We ran LDA on an isolated sheet of BiCuZn [Cmcm] (layer count 1) and found that its theoretical band gap is 0.0 eV.
When a neutral native Y interstitial (Y_i) in Al3GaY2Zn4 [P-4m2] (30-atom host supercell) is calculated with r²SCAN, the density of states within about 0.4 eV of the Fermi level is 0.294 states/eV per atom.
We ran GGA-PBEsol on Al2As4Ga3P [Cm] and found that its lowest optical phonon at the zone centre (negative if imaginary) is 67.59 cm⁻¹.
When GeLa3N [P4/mbm] is calculated with PET-OMat-S (machine-learned potential), the shear modulus (Hill average) is 31.26 GPa, the Young's modulus (Hill average) is 81.67 GPa, the elastic constant C11 is 110.1 GPa, the elastic constant C12 is 52.85 GPa, the elastic constant C13 is 44.88 GPa and the elastic constant C33 is 127.9 GPa.
When the (10-10) surface of LaAgAl4Ge2 [R-3m] (6.1 Å film) is calculated with mBEEF (remark: doubtful: it includes the strain energy of another functional's geometry), the surface energy is 1.1 J/m².
When a neutral Mn-on-Au antisite defect (MnAu) (site 2 of 3) in Au5Cu2Mn [Pbam] (32-atom supercell, elemental reference states) is calculated with SevenNet-l3i5 (machine-learned potential), the formation energy is 0.4 eV.
We ran GGA-PBEsol on Se substituting for Te (site 5 of 7) in MgCd5ZnTe7 [R3m] (1 in 21) and found that its theoretical widest gap near the Fermi level is 0.723 eV and its theoretical gap between filled and empty levels is 0.723 eV.
When a neutral native Ca interstitial (Ca_i) in Al4CaMg8 [C2/m] (26-atom supercell, elemental reference states) is calculated with SevenNet-l3i5 (machine-learned potential), the formation energy is 1.2 eV.
We ran MACE-MPA-0 (machine-learned potential) on NNb3Si [Cmcm] and found that its volume is 14 Å³ per atom.
We ran HSE12s on a (001)-oriented surface of OTi2Zn [Cmcm] (10.3-Å-thick slab) (remark: doubtful: it includes the strain energy of another functional's geometry) and found that its surface energy is 1.4 J/m².
We ran PET-OMAD-S (machine-learned potential) on LiSe8Sn7 [Fmmm] (closely spaced dopants) and found that its interaction energy of the pair (negative for attraction) is 0.126 eV.
We ran r²SCAN+rVV10 on MnSe4TiV [P1] and found that its largest spin moment on one atom is 4.387 μB.
When a (100)-oriented surface of HfMoO4 [Cmmm] (10.0-Å-thick slab) is calculated with r²SCAN, the surface energy is 1.3 J/m².
When a neutral H interstitial (H_i) in IrLaP2Ru [P4/nmm] (30-atom supercell, elemental reference states) is calculated with HSE (remark: doubtful: it includes the strain energy of another functional's geometry), the formation energy is 0.5 eV.
We ran HSE on Se substituting for B in W2FeB2 [P4/mbm] (1 in 12) (remark: doubtful: it includes the strain energy of another functional's geometry) and found that its substitution energy is 5.4 eV.
When AgPd2Sn [Fm-3m] is calculated with PET-MAD-S 1.6 (machine-learned potential), the bulk modulus is 127 GPa.
We ran r²SCAN on CoO4Pt [I41md] and found that its density of states within about 0.4 eV of the Fermi level is 0.450 states/eV per atom and its largest spin moment on one atom is 0.290 μB.
When a (001)-oriented film of La2Ni3Si2 (~12 Å thick, indexed on the ordered crystal's axes, outermost Ni replaced by Cu) is calculated with optB88-vdW, the density of states within about 0.2 eV of the Fermi level is 0.752 states/eV per atom.
When a neutral Pt-on-Fe antisite defect (PtFe) in Fe3Ni4Pt [R-3m] (32-atom host supercell) is calculated with HSE (remark: doubtful), the net spin moment of the cell is 50.29 μB.
When a Ca atom occupying a Cd lattice site (CaCd) in wurtzite CdSe [P63mc] (substituted fraction x = 1/18) is calculated with PET-OMAD-S (machine-learned potential), the substitution energy is -2.2 eV.
When C substituting for N in Ti2N [P-3m1] (1 in 9) is calculated with HSE, the density of states within about 0.4 eV of the Fermi level is 0.573 states/eV per atom.
We ran r²SCAN on H6IrNaPb [F-43m] and found that its volume is 11 Å³ per atom.
We ran BEEF-vdW on AlCu3Ti2 [Cmmm] and found that its magnetic moment is 0.2 μB per atom.
When CuFe3Ni2 [C2] is calculated with r²SCAN, the volume is 11 Å³ per atom.